DFT results

compound & space group & system & theory & CBM depth below vacuum [eV] \\
\hline
platinum tin niobium sulfide (PtSn$_2$Nb$_2$S$_{10}$) & No. 8 & ultrathin sheet, 2 ML & r²SCAN+D3(BJ) & 5.78 \\